PBE predicts that AgAu(10-10) surface (R-3m, no. 166) (5.9 Å slab) has an electron work function of 4.76 eV.